Relaxed structures from a DFT study of these cases:
- a Zn vacancy with added 2 H near the interface of amorphous Al2O3 on ZnO(11-20)
- a Zn vacancy near the interface of amorphous Al2O3 on ZnO(11-20)

They can include metastable forms and reference structures, such as a clean host or a free molecule. Learned potentials proposed many of the starting structures, and made any amorphous part.

A periodic cell (Al50H2O139Zn63, charge +1, net moment 1 μB), relaxed in r2SCAN:
254
Lattice="11.2082 0 0 0 10.4233 0 0 0 24.4161" pbc="T T T"
Zn 7.523 2.703 0.271
O 3.938 7.172 0.528
O 9.656 1.745 0.601
Zn 3.82 5.173 0.628
O 7.555 10.064 0.609
Zn 9.544 10.212 0.6
O 7.542 4.619 0.71
Zn 1.864 2.63 0.799
O 1.864 4.63 0.767
Zn 1.989 7.925 0.775
Zn 7.631 7.948 0.832
O 1.99 9.828 0.788
Zn 3.737 0.083 0.949
O 3.779 2.088 0.861
Zn 9.299 5.263 0.948
O 9.463 7.288 0.854
O 6.718 2.093 2.191
Zn 6.719 0.139 2.312
Zn 10.337 2.532 2.26
O 4.729 4.659 2.292
Zn 6.631 5.215 2.263
Zn 4.82 7.814 2.264
O 4.872 9.802 2.348
O 10.374 9.777 2.348
Zn 1.022 10.409 2.333
O 1.024 1.97 2.383
Zn 4.878 2.694 2.406
O 10.4 4.528 2.375
O 1.118 7.19 2.43
O 6.676 7.208 2.362
Zn 10.476 7.823 2.441
Zn 1.026 5.24 2.47
O 3.9 1.966 3.946
O 9.459 1.963 3.923
Zn 7.603 2.628 3.859
O 7.576 4.6 3.919
O 3.909 7.208 3.913
O 7.602 9.791 3.906
Zn 2.026 2.574 3.962
O 2.023 4.551 3.992
Zn 3.869 5.233 3.958
Zn 9.45 5.173 3.995
O 9.476 7.153 4
Zn 2.046 7.838 4.02
Zn 7.615 7.806 3.975
O 2.023 9.805 3.951
Zn 3.896 10.407 3.967
Zn 9.467 10.412 3.959
O 6.703 1.946 5.501
Zn 10.422 2.563 5.529
O 4.817 4.551 5.541
Zn 6.7 10.39 5.55
O 1.077 1.938 5.562
Zn 4.837 2.572 5.57
O 10.426 4.539 5.58
Zn 1.082 5.168 5.605
Zn 6.679 5.187 5.552
O 1.089 7.144 5.598
O 6.696 7.164 5.597
Zn 4.832 7.795 5.564
Zn 10.432 7.772 5.601
O 4.836 9.767 5.559
O 10.417 9.752 5.564
Zn 1.075 10.389 5.557
O 9.508 1.904 7.149
Zn 7.645 2.538 7.124
O 7.645 4.514 7.131
O 2.047 9.719 7.122
O 7.648 9.73 7.148
O 3.909 1.898 7.165
Zn 2.051 2.533 7.158
O 2.036 4.505 7.189
Zn 3.899 5.149 7.181
Zn 9.505 5.14 7.214
O 3.91 7.121 7.168
O 9.503 7.12 7.213
Zn 2.048 7.746 7.209
Zn 7.638 7.756 7.22
Zn 3.918 10.338 7.226
Zn 9.508 10.354 7.206
O 6.75 1.861 8.747
O 4.869 4.496 8.744
Zn 6.709 5.124 8.745
O 4.912 9.64 8.698
Zn 1.143 10.313 8.742
O 1.11 1.877 8.768
Zn 4.881 2.485 8.775
Zn 10.452 2.492 8.76
O 10.443 4.467 8.814
Zn 1.101 5.107 8.811
O 1.117 7.075 8.816
O 6.729 7.096 8.85
Zn 4.839 7.728 8.82
Zn 10.479 7.738 8.804
O 10.443 9.712 8.82
Zn 6.697 10.306 8.791
Zn 2.146 2.516 10.282
Zn 7.663 2.482 10.346
O 7.674 4.457 10.313
O 1.977 9.587 10.303
O 9.528 1.8 10.378
O 4.002 2.217 10.436
O 2.004 4.523 10.436
Zn 3.942 4.935 10.422
O 3.954 6.951 10.388
O 9.566 7.055 10.416
Zn 2.148 7.694 10.383
O 7.667 9.643 10.366
Zn 9.538 5.065 10.458
Zn 7.686 7.68 10.453
Zn 9.504 10.233 10.483
H 4.515 9.839 10.953
Zn 0.984 10.32 11.664
O 4.929 9.565 11.789
O 1.187 1.819 11.938
Zn 10.505 2.417 11.918
Zn 6.832 5.044 12
Zn 4.889 7.627 11.977
O 6.808 1.791 12.054
Zn 4.89 2.395 12.103
O 10.537 4.367 12.071
O 4.954 4.501 12.122
Zn 1.159 5.14 12.13
Zn 10.474 7.602 12.061
Zn 6.743 10.191 12.061
O 6.764 7.035 12.232
O 1.235 7.174 12.239
O 10.464 9.597 12.193
O 8.06 4.102 13.126
O 9.253 6.522 13.232
O 8.023 9.29 13.239
Al 2.065 2.515 13.349
O 2.491 4.227 13.28
O 2.598 9.473 13.299
O 9.363 1.515 13.428
O 3.592 1.666 13.436
Al 7.792 2.419 13.422
O 3.795 6.795 13.416
Al 4.043 5.016 13.595
Al 7.86 7.562 13.572
Al 2.298 7.671 13.592
Al 9.694 4.827 13.654
H 1.767 9.85 13.651
Al 9.603 9.955 13.908
Al 3.801 0.134 14.243
O 0.685 2.851 14.364
O 0.248 5.529 14.371
O 5.415 10.079 14.506
O 0.002 0.245 14.607
O 6.824 1.99 14.816
Al 10.471 1.957 14.84
O 9.978 8.367 14.84
O 4.904 4.178 14.875
O 9.583 3.68 15.07
O 1.393 8.123 15.103
Al 11.151 7.059 15.154
O 7.532 7.359 15.332
Al 6.796 0.256 15.377
Al 1.3 4.312 15.388
O 8.578 10.39 15.529
O 2.612 0.269 15.676
O 2.764 5.542 15.683
Al 1.007 9.837 15.799
Al 6.187 3.222 15.939
O 2.45 3.026 16.102
Al 3.798 4.138 16.306
O 6.869 4.875 16.252
O 4.975 7.714 16.335
Al 8.989 7.838 16.272
Al 6.33 6.555 16.423
O 10.187 1.807 16.6
O 10.302 6.685 16.646
Al 9.946 3.561 16.806
O 4.717 2.642 16.924
O 0.311 4.394 16.899
Al 3.19 1.566 16.968
Al 3.447 6.731 16.988
O 6.347 0.071 17.07
Al 9.457 0.202 17.112
O 11.135 9.757 17.248
O 7.319 2.765 17.342
O 4.534 5.359 17.502
O 1.732 6.807 17.735
O 8.74 8.819 17.696
Al 5.036 9.127 17.655
O 3.933 0.069 17.888
Al 7.421 4.597 17.926
Al 0.166 5.914 18.002
O 7.208 6.608 18.003
Al 7.023 1.283 18.227
O 9.186 4.449 18.167
O 3.878 7.893 18.418
O 2.135 1.571 18.493
O 8.676 0.76 18.63
O 2.788 4.142 18.93
Al 7.605 8.105 18.885
Al 11.106 9.031 18.902
Al 1.319 3.055 19.138
Al 4.505 4.515 19.087
O 10.683 7.31 19.144
O 6.264 4.18 19.242
Al 2.363 7.639 19.165
O 6.152 9.112 19.158
Al 2.837 0.123 19.253
O 1.637 9.23 19.335
O 10.856 2.395 19.369
O 0.387 4.758 19.425
Al 9.966 3.961 19.762
O 6.284 1.489 19.918
Al 9.681 1.275 20.108
O 10.38 9.959 20.213
O 8.643 2.788 20.334
Al 6.969 3.146 20.536
O 2.187 6.638 20.512
O 8.158 7.74 20.509
Al 5.738 10.269 20.464
Al 2.328 4.802 20.711
Al 9.798 6.963 20.669
O 3.933 10.302 20.69
O 4.197 4.739 20.828
O 1.746 3.045 20.911
O 9.473 5.236 20.927
O 6.879 4.394 21.822
O 11.036 7.645 21.783
O 6.656 9.664 21.85
O 1.382 0.162 22.042
O 10.142 1.185 21.99
Al 10.877 9.933 21.979
Al 5.292 5.092 22.141
Al 7.106 7.795 22.128
Al 1.638 1.967 22.237
O 5.46 6.853 22.158
Al 1.605 7.099 22.166
O 1.832 5.278 22.396
Al 3.138 10.116 22.369
Al 8.643 4.947 22.522
O 2.932 8.276 22.556
O 3.295 1.581 22.745
O 8.481 6.799 22.795
O 8.768 3.301 23.13
Al 10.111 2.273 23.39
Al 4.58 7.928 23.422
O 0.665 2.771 23.526
O 4.632 4.176 23.531
O 10.158 9.228 23.458
O 6.125 1.58 23.639
O 10.292 5.319 23.611
Al 10.221 7.369 23.569
O 4.519 9.815 23.593
Al 6.361 10.17 23.618
Al 4.554 2.4 23.689
Al 0.835 5.086 23.794
O 6.393 8.256 23.82
O 0.864 6.992 23.933

A periodic cell (Al50H2O139Zn63, charge +1, net moment 1 μB), relaxed in r2SCAN:
254
Lattice="11.2082 0 0 0 10.4233 0 0 0 24.4161" pbc="T T T"
Zn 7.53 2.699 0.252
O 3.945 7.161 0.519
O 9.685 1.73 0.585
Zn 3.832 5.159 0.617
O 7.559 10.052 0.604
Zn 9.555 10.197 0.596
O 7.548 4.607 0.705
O 3.784 2.077 0.842
Zn 1.865 2.612 0.786
O 1.868 4.614 0.752
O 9.471 7.279 0.846
Zn 1.99 7.91 0.773
Zn 7.634 7.937 0.83
O 1.996 9.811 0.809
Zn 3.743 0.067 0.939
Zn 9.303 5.248 0.943
O 6.719 2.088 2.19
Zn 6.721 0.133 2.312
Zn 10.34 2.524 2.254
O 4.723 4.656 2.295
Zn 6.633 5.212 2.253
Zn 4.817 7.813 2.27
Zn 1.026 10.403 2.349
O 1.034 1.969 2.385
Zn 4.877 2.687 2.393
O 10.404 4.522 2.378
O 1.122 7.182 2.435
O 6.675 7.21 2.364
Zn 10.476 7.818 2.439
O 4.866 9.803 2.36
O 10.374 9.774 2.357
Zn 1.034 5.229 2.462
O 3.899 1.977 3.948
O 9.466 1.97 3.93
Zn 7.606 2.634 3.85
O 7.575 4.607 3.926
O 3.907 7.222 3.935
O 7.594 9.804 3.924
Zn 2.021 2.58 3.971
O 2.019 4.561 4.007
Zn 3.868 5.244 3.96
Zn 9.45 5.177 3.994
O 9.475 7.159 4.006
Zn 2.038 7.845 4.026
Zn 7.608 7.817 3.976
O 2.02 9.814 3.986
Zn 3.898 10.413 3.986
Zn 9.465 10.415 3.969
O 6.702 1.978 5.512
Zn 10.422 2.574 5.536
Zn 6.679 5.212 5.548
O 1.085 1.96 5.597
Zn 4.835 2.608 5.552
O 4.805 4.592 5.577
O 10.421 4.553 5.596
Zn 1.075 5.191 5.612
O 1.087 7.17 5.63
O 6.683 7.189 5.607
Zn 4.821 7.825 5.584
Zn 10.419 7.792 5.603
O 4.814 9.8 5.618
O 10.407 9.773 5.597
Zn 1.07 10.405 5.585
Zn 6.685 10.419 5.559
Zn 7.66 2.57 7.118
O 9.52 1.927 7.182
O 3.909 1.969 7.178
Zn 2.046 2.588 7.182
O 2.038 4.561 7.219
O 7.625 4.55 7.156
Zn 3.892 5.236 7.194
Zn 9.497 5.163 7.22
O 9.479 7.144 7.22
O 3.911 7.207 7.243
Zn 2.032 7.788 7.234
Zn 7.612 7.797 7.222
O 2.025 9.765 7.195
O 7.598 9.773 7.195
Zn 9.467 10.37 7.226
Zn 3.907 10.4 7.27
Zn 4.941 2.647 8.675
Zn 6.702 5.211 8.748
Zn 1.04 10.398 8.735
O 1.144 1.935 8.84
O 6.749 1.927 8.763
Zn 10.458 2.526 8.786
O 10.448 4.501 8.834
O 4.83 4.584 8.819
Zn 1.105 5.119 8.845
Zn 10.442 7.743 8.808
Zn 6.628 10.36 8.818
O 1.105 7.108 8.866
O 6.669 7.178 8.866
Zn 4.814 7.914 8.87
O 10.425 9.723 8.855
O 4.748 9.864 8.949
H 4.188 0.992 10.169
Zn 7.72 2.535 10.334
O 7.649 4.51 10.315
H 2.88 9.874 10.332
O 9.569 1.827 10.419
O 4.043 1.942 10.37
Zn 2.096 2.535 10.432
O 9.524 7.068 10.414
O 1.934 9.654 10.381
O 7.657 9.675 10.377
O 2.069 4.516 10.47
Zn 9.526 5.077 10.478
Zn 3.939 5.177 10.454
O 3.956 7.163 10.507
Zn 2.06 7.63 10.462
Zn 7.655 7.701 10.465
Zn 9.53 10.258 10.535
O 6.809 1.833 12.008
Zn 10.605 2.378 11.978
Zn 6.802 5.081 12.002
Zn 6.812 10.238 12.031
O 1.292 1.791 12.086
O 10.51 4.347 12.071
O 4.904 4.47 12.079
Zn 10.43 7.582 12.068
Zn 4.861 7.802 12.148
Zn 4.923 2.436 12.153
Zn 1.138 5.067 12.188
O 1.179 7.113 12.209
O 10.46 9.569 12.21
Zn 1.105 10.252 12.203
O 6.716 7.064 12.25
O 5.015 9.724 12.467
O 8.012 4.117 13.13
O 9.206 6.506 13.214
O 2.567 9.371 13.15
O 7.991 9.298 13.29
O 9.327 1.516 13.405
O 3.682 1.63 13.394
Al 7.78 2.429 13.4
O 2.466 4.193 13.355
O 3.732 6.759 13.417
Al 2.252 7.705 13.545
Al 4.019 5.008 13.584
Al 7.833 7.557 13.594
Al 2.144 2.453 13.66
Al 9.657 4.815 13.657
Al 9.589 9.926 13.927
Al 3.834 10.372 13.913
O 0.567 2.881 14.328
O 0.207 5.53 14.354
O 11.16 0.251 14.578
O 5.374 9.961 14.672
O 6.785 1.946 14.768
Al 10.405 1.941 14.837
O 4.924 4.187 14.841
O 9.931 8.329 14.862
O 9.521 3.682 15.089
O 1.371 8.08 15.082
Al 11.135 7.051 15.163
Al 1.281 4.33 15.316
O 7.503 7.316 15.34
Al 6.845 0.236 15.374
O 8.608 0 15.529
O 2.628 0.244 15.517
O 2.741 5.494 15.717
Al 1.049 9.817 15.665
O 2.506 2.928 15.772
Al 6.184 3.188 15.917
O 6.891 4.826 16.239
Al 3.788 4.097 16.256
O 4.963 7.67 16.315
Al 8.961 7.747 16.301
Al 6.296 6.484 16.431
O 10.209 1.803 16.605
O 10.303 6.62 16.649
Al 3.213 1.465 16.807
Al 9.988 3.552 16.797
O 4.685 2.614 16.87
O 0.375 4.348 16.888
Al 3.452 6.697 16.982
O 6.363 0.035 17.051
Al 9.514 0.176 17.097
O 11.18 9.73 17.185
O 7.305 2.711 17.317
O 4.585 5.332 17.447
Al 5.044 9.075 17.621
O 1.749 6.805 17.729
O 8.764 8.794 17.683
O 3.919 0.002 17.79
Al 7.449 4.535 17.902
Al 0.202 5.895 17.999
O 7.24 6.586 17.973
Al 7.055 1.235 18.217
O 9.212 4.41 18.157
O 2.159 1.563 18.353
O 3.919 7.837 18.426
O 8.709 0.73 18.61
O 2.811 4.119 18.833
Al 7.62 8.086 18.87
Al 11.139 9.013 18.851
Al 4.526 4.492 19.042
Al 1.351 3.02 19.075
O 10.709 7.291 19.126
O 6.166 9.095 19.13
Al 2.852 0.128 19.173
O 6.282 4.146 19.216
Al 2.391 7.638 19.157
O 1.665 9.23 19.299
O 10.89 2.371 19.357
O 0.428 4.733 19.417
Al 9.996 3.934 19.757
O 6.309 1.459 19.897
Al 9.71 1.246 20.09
O 10.416 9.935 20.178
O 8.665 2.764 20.308
Al 5.748 10.246 20.442
Al 6.99 3.119 20.519
O 2.19 6.625 20.49
O 8.171 7.722 20.493
O 3.939 10.302 20.63
Al 2.314 4.788 20.66
Al 9.815 6.953 20.652
O 1.806 3.001 20.844
O 4.192 4.729 20.776
O 9.501 5.22 20.911
O 6.883 4.372 21.796
O 11.049 7.643 21.768
O 6.657 9.642 21.833
O 1.398 0.146 22.021
O 10.152 1.152 21.966
Al 10.896 9.899 21.957
Al 5.289 5.071 22.104
O 5.468 6.832 22.142
Al 1.616 7.08 22.148
Al 7.114 7.773 22.117
Al 1.663 1.952 22.199
Al 3.155 10.101 22.329
O 1.816 5.248 22.354
Al 8.662 4.931 22.509
O 2.949 8.26 22.525
O 3.317 1.562 22.714
O 8.494 6.781 22.777
O 8.788 3.284 23.104
Al 10.125 2.249 23.366
Al 4.589 7.912 23.41
O 10.173 9.213 23.449
O 0.683 2.756 23.485
O 4.628 4.163 23.501
O 6.135 1.566 23.625
O 10.302 5.309 23.604
Al 10.231 7.354 23.563
O 4.525 9.8 23.574
Al 6.37 10.155 23.607
Al 4.563 2.385 23.67
Al 0.844 5.064 23.773
O 6.404 8.239 23.806
O 0.885 6.973 23.913

A periodic cell (Al50H2O139Zn63, charge +2), relaxed in r2SCAN:
254
Lattice="11.2082 0 0 0 10.4233 0 0 0 24.4161" pbc="T T T"
Zn 7.553 2.691 0.246
O 3.963 7.152 0.516
O 9.689 1.722 0.579
Zn 3.847 5.151 0.615
O 7.58 10.039 0.61
Zn 9.575 10.188 0.58
O 7.56 4.593 0.708
O 3.803 2.073 0.845
Zn 1.881 2.607 0.783
O 1.886 4.606 0.751
O 9.485 7.258 0.824
Zn 2.008 7.904 0.764
Zn 7.656 7.925 0.836
O 2.016 9.805 0.8
Zn 3.761 0.065 0.94
Zn 9.321 5.229 0.909
O 6.726 2.082 2.185
Zn 10.351 2.521 2.24
Zn 6.645 5.205 2.248
Zn 6.738 0.131 2.307
O 4.734 4.654 2.299
Zn 4.831 7.804 2.262
O 10.393 9.763 2.343
Zn 1.041 10.397 2.337
O 1.044 1.962 2.378
Zn 4.889 2.687 2.398
O 10.416 4.518 2.361
O 1.136 7.178 2.426
O 6.686 7.202 2.362
Zn 10.488 7.806 2.414
O 4.886 9.795 2.355
Zn 1.044 5.225 2.453
Zn 7.613 2.634 3.836
O 9.47 1.968 3.914
O 7.582 4.605 3.929
O 3.915 7.222 3.93
O 7.612 9.799 3.918
Zn 9.479 10.415 3.94
O 3.906 1.98 3.956
Zn 2.027 2.582 3.959
O 2.024 4.562 4.007
Zn 3.871 5.244 3.954
Zn 9.457 5.175 3.97
O 9.486 7.156 3.987
Zn 2.048 7.848 4.012
Zn 7.621 7.814 3.966
O 2.035 9.817 3.987
Zn 3.911 10.418 3.956
Zn 6.699 0.006 5.531
O 6.694 1.982 5.498
Zn 10.418 2.584 5.513
Zn 6.681 5.218 5.537
O 1.081 1.966 5.583
Zn 4.837 2.633 5.559
O 4.804 4.612 5.587
O 10.422 4.561 5.585
Zn 1.074 5.203 5.599
O 1.099 7.183 5.625
O 6.691 7.194 5.601
Zn 4.83 7.815 5.569
Zn 10.43 7.795 5.574
O 4.831 9.794 5.599
O 10.419 9.775 5.578
Zn 1.071 10.416 5.57
Zn 3.842 0.046 7.12
Zn 7.63 2.6 7.098
O 9.489 1.943 7.152
O 3.895 2 7.182
Zn 2.025 2.625 7.161
O 2.022 4.596 7.226
O 7.618 4.574 7.164
Zn 3.887 5.225 7.207
Zn 9.495 5.176 7.198
O 3.914 7.221 7.246
O 9.497 7.156 7.2
Zn 2.029 7.799 7.226
Zn 7.632 7.787 7.203
O 2.014 9.781 7.217
O 7.62 9.767 7.171
Zn 9.489 10.392 7.185
Zn 1.013 0.019 8.742
O 6.702 1.958 8.741
Zn 10.425 2.56 8.749
Zn 6.668 5.202 8.745
Zn 6.784 0.006 8.779
O 1.095 1.97 8.795
Zn 4.826 2.603 8.812
O 10.434 4.531 8.828
Zn 10.457 7.759 8.78
O 10.398 9.739 8.849
O 4.832 9.853 8.825
O 4.799 4.6 8.857
Zn 1.095 5.16 8.854
O 1.13 7.159 8.888
O 6.677 7.191 8.856
Zn 4.816 7.795 8.873
H 4.455 10.412 9.534
Zn 2.15 2.547 10.336
Zn 7.656 2.605 10.303
O 9.482 1.832 10.351
O 3.956 1.865 10.385
O 7.603 4.57 10.352
O 9.509 7.086 10.368
O 7.598 9.667 10.417
O 2.043 4.558 10.483
Zn 9.494 5.097 10.457
Zn 3.916 5.194 10.504
Zn 2.096 7.735 10.464
Zn 7.64 7.673 10.476
O 1.812 9.739 10.46
Zn 9.492 10.276 10.501
O 3.989 7.243 10.568
H 2.641 10.214 10.63
Zn 10.499 2.4 11.9
O 1.171 1.794 11.964
O 6.756 1.871 11.959
Zn 4.809 2.441 12.025
O 10.477 4.351 12.049
Zn 10.415 7.558 12.015
Zn 6.838 10.323 12.03
Zn 6.768 5.128 12.066
O 4.862 4.54 12.153
Zn 1.091 5.121 12.155
O 1.151 7.157 12.17
O 6.783 7.156 12.298
Zn 4.899 7.723 12.27
O 10.259 9.535 12.251
Zn 0.904 10.262 12.298
O 5.127 9.706 12.831
O 7.977 4.129 13.162
O 9.217 6.497 13.169
O 2.485 9.408 13.155
O 9.305 1.543 13.356
O 3.556 1.668 13.388
Al 7.736 2.434 13.361
Al 2.009 2.496 13.408
O 2.398 4.229 13.378
O 3.659 6.79 13.447
Al 2.167 7.725 13.548
Al 9.646 4.799 13.648
O 7.752 9.467 13.601
Al 3.959 5.033 13.687
Al 7.918 7.59 13.705
Al 3.561 0.056 14.045
Al 9.549 9.935 13.997
O 0.575 2.837 14.333
O 0.168 5.538 14.334
O 5.243 9.868 14.341
O 11.175 0.213 14.515
O 6.706 1.825 14.657
Al 10.369 1.918 14.837
O 4.921 4.149 14.875
O 9.667 8.283 14.859
O 1.208 8.085 15.039
Al 6.982 0.066 15.12
O 9.524 3.65 15.082
Al 10.951 7.053 15.131
Al 1.323 4.323 15.269
O 7.418 7.106 15.306
O 8.74 0.209 15.544
O 2.602 0.225 15.591
O 2.812 5.496 15.661
Al 1.012 9.805 15.683
Al 6.115 3.033 15.869
O 2.452 2.967 15.957
O 4.914 7.614 16.247
Al 3.784 4.08 16.311
O 6.877 4.65 16.393
Al 6.237 6.343 16.495
Al 8.727 7.557 16.516
O 10.364 1.834 16.634
O 10.234 6.598 16.668
O 6.344 10.184 16.739
Al 10.12 3.577 16.753
O 0.42 4.457 16.823
Al 3.168 1.505 16.882
O 4.665 2.586 16.896
Al 3.475 6.694 16.952
Al 9.59 0.228 17.132
O 7.195 2.336 17.235
O 0.051 9.772 17.199
O 4.635 5.352 17.458
Al 5.063 9.041 17.518
O 1.815 6.837 17.713
O 8.917 8.9 17.67
O 3.975 0.009 17.797
O 7.333 6.979 17.776
Al 7.489 3.953 17.866
Al 0.254 5.929 17.975
O 9.195 4.231 18.109
Al 6.96 0.865 18.199
O 2.19 1.548 18.441
O 4.031 7.838 18.457
O 8.698 0.715 18.633
O 2.861 4.124 18.85
Al 11.179 9.01 18.844
Al 7.721 8.315 18.869
Al 4.587 4.463 19.043
O 6.305 9.425 19.04
Al 1.38 3.024 19.125
O 10.748 7.29 19.111
Al 2.902 0.098 19.193
O 6.331 4.055 19.187
Al 2.48 7.632 19.164
O 0.416 4.708 19.335
O 1.716 9.203 19.303
O 10.932 2.34 19.423
Al 10.014 3.907 19.734
O 6.305 1.467 19.93
Al 9.715 1.231 20.11
O 10.448 9.922 20.174
O 8.683 2.755 20.312
Al 7.006 3.069 20.549
O 2.232 6.601 20.479
O 8.186 7.772 20.465
Al 5.747 10.311 20.518
Al 9.828 6.957 20.631
Al 2.426 4.784 20.702
O 3.956 10.28 20.661
O 4.279 4.717 20.775
O 1.852 3.038 20.877
O 9.52 5.219 20.863
O 6.921 4.367 21.784
O 11.076 7.629 21.75
O 6.674 9.632 21.846
O 1.413 0.15 22.025
O 10.142 1.125 21.978
Al 10.916 9.889 21.955
Al 5.344 5.068 22.125
O 5.495 6.831 22.136
Al 1.641 7.075 22.14
Al 7.138 7.773 22.118
Al 1.688 1.954 22.206
O 1.892 5.256 22.376
Al 3.161 10.092 22.354
Al 8.698 4.921 22.468
O 2.968 8.254 22.523
O 3.339 1.555 22.722
O 8.527 6.774 22.73
O 8.813 3.286 23.097
Al 10.139 2.238 23.362
Al 4.611 7.903 23.411
O 10.195 9.195 23.442
O 0.696 2.752 23.482
O 4.663 4.156 23.505
Al 10.255 7.341 23.545
O 6.158 1.554 23.617
O 10.331 5.305 23.571
O 4.547 9.788 23.583
Al 6.391 10.142 23.624
Al 4.588 2.379 23.676
Al 0.873 5.06 23.765
O 6.429 8.224 23.809
O 0.903 6.968 23.905
